1. Ni1 Pd2 Zn1 (#123): r2SCAN meta-GGA mean atomic volume 13.4 A^3/atom